DFT results

SCAN gives Hf₂BiSb₅ (Cm) (remark: doubtful: it includes the strain energy of another functional's geometry) an energy of mixing from HfBi3 and HfSb3 in the Cmcm structure of 11.71 meV/atom.